DFT results

Compound	Symmetry	Theory	Result	measured
Mg3Si2Te6	R-3	r²SCAN+rVV10	theoretical density 4.70 g/cc; energy above the lowest-energy combination of other phases -13 meV per atom; atomisation energy per atom 3.35 eV atom⁻¹	-
OsPS	P2$_1$/c	r²SCAN+rVV10	theoretical density 9.29 g/cc; energy above the lowest-energy combination of other phases 71 meV per atom; atomisation energy per atom 5.65 eV atom⁻¹	density = 9.24 g/cm³ (arsenopyrite type, 298 K, X-ray density)
LaRu$_2$Be$_6$ intermetallic	Cmmm	DFT (PBEsol)	theoretical density 5.83 g/cc; energy above the lowest-energy combination of other phases 195 meV per atom; total DOS at the Fermi energy 0.45 per eV per atom	-
Ag2MgTe2	Fdd2	r²SCAN+rVV10	theoretical density 5.98 g/cc; energy above the lowest-energy combination of other phases 83 meV per atom; atomisation energy per atom 3.01 eV atom⁻¹	-
MgCd	Pmma	DFT (r2SCAN)	theoretical density 5.47 g/cc; energy above the lowest-energy combination of other phases -20 meV per atom; atomisation energy per atom 1.50 eV atom⁻¹; total DOS at the Fermi energy 0.27 per eV per atom	-
zirconium titanium oxide (Zr$_2$TiO$_3$)	P$\bar{6}$2m	DFT (r2SCAN)	theoretical density 6.33 g/cc; energy above the lowest-energy combination of other phases 49 meV per atom; atomisation energy per atom 6.93 eV atom⁻¹; total DOS at the Fermi energy 0.04 per eV per atom	-
CsNdCuTe3	P21/m	optB86b-vdW	theoretical density 5.50 g/cc; energy above the lowest-energy combination of other phases 72 meV per atom; total DOS at the Fermi energy 0.52 per eV per atom	-
Bi$_4$S$_2$Se	R$\bar{3}$m	r²SCAN+rVV10	theoretical density 7.97 g/cc; energy above the lowest-energy combination of other phases 42 meV per atom; atomisation energy per atom 3.00 eV atom⁻¹; total DOS at the Fermi energy 0.11 per eV per atom	-
RhGa$_8$ intermetallic	C2/m	DFT (r2SCAN)	theoretical density 7.11 g/cc; atomisation energy per atom 3.26 eV atom⁻¹; total DOS at the Fermi energy 0.334 per eV per atom	-
calcium manganese niobium oxide (CaMn$_2$Nb$_3$O$_9$)	P3c1	DFT (r2SCAN)	theoretical density 5.34 g/cc; energy above the lowest-energy combination of other phases 119 meV per atom; atomisation energy per atom 6.15 eV atom⁻¹; total DOS at the Fermi energy 0.20 per eV per atom	-
gold silicide (Au$_2$Si)	Fm$\bar{3}$m	DFT (r2SCAN)	theoretical density 13.07 g/cc; atomisation energy per atom 3.79 eV atom⁻¹; total DOS at the Fermi energy 0.349 per eV per atom	-
Co$_5$Pt intermetallic	Cmmm	DFT (r2SCAN)	theoretical density 11.54 g/cc; energy above the lowest-energy combination of other phases 37 meV per atom; atomisation energy per atom 4.93 eV atom⁻¹; total DOS at the Fermi energy 0.68 per eV per atom	-
Li2SrSiTe4	P3121	r²SCAN+rVV10	theoretical density 4.27 g/cc; energy above the lowest-energy combination of other phases 33 meV per atom; atomisation energy per atom 3.46 eV atom⁻¹	-
Zr$_4$Zn$_3$ intermetallic	P6/mmm	DFT (r2SCAN)	theoretical density 7.06 g/cc; energy above the lowest-energy combination of other phases 19 meV per atom; atomisation energy per atom 4.13 eV atom⁻¹; total DOS at the Fermi energy 0.89 per eV per atom	-
Sc3ZnB5	P-3m1	DFT (r2SCAN)	theoretical density 4.10 g/cc; atomisation energy per atom 5.71 eV atom⁻¹; total DOS at the Fermi energy 0.345 per eV per atom	-
YGaN2	Pbca	DFT (r2SCAN)	theoretical density 5.93 g/cc; atomisation energy per atom 5.19 eV atom⁻¹	-
Cu$_7$Ge$_8$MgO$_{24}$	P2/m	DFT (r2SCAN)	theoretical density 4.89 g/cc; energy above the lowest-energy combination of other phases 36 meV per atom; atomisation energy per atom 4.69 eV atom⁻¹	-
niobium vanadium oxide (NbV$_2$O$_6$)	Pc	r²SCAN+U	theoretical density 5.02 g/cc; energy above the lowest-energy combination of other phases 7 meV per atom	-
(SF3)(BF4)	R3	optB86b-vdW	theoretical density 2.05 g/cc; energy above the lowest-energy combination of other phases 28 meV per atom	-
KNaSnSi3As6	P-1	DFT (r2SCAN)	theoretical density 3.84 g/cc; energy above the lowest-energy combination of other phases 11 meV per atom	-
cesium gold silicide (CsAuSi)	P6$_3$/mmc	DFT (r2SCAN)	theoretical density 5.11 g/cc; energy above the lowest-energy combination of other phases 86 meV per atom; atomisation energy per atom 3.18 eV atom⁻¹; total DOS at the Fermi energy 0.28 per eV per atom	-
Tl5SrTiTaSe8	P2	r²SCAN+rVV10	theoretical density 6.86 g/cc; energy above the lowest-energy combination of other phases 34 meV per atom; atomisation energy per atom 3.97 eV atom⁻¹	-
lutetium niobium oxide (LuNbO$_3$)	Pnma	r²SCAN+rVV10	theoretical density 8.84 g/cc; energy above the lowest-energy combination of other phases 241 meV per atom; atomisation energy per atom 7.01 eV atom⁻¹	-
Lu4C3	I-43d	r²SCAN+rVV10	theoretical density 11.22 g/cc; energy above the lowest-energy combination of other phases -17 meV per atom; atomisation energy per atom 6.43 eV atom⁻¹	-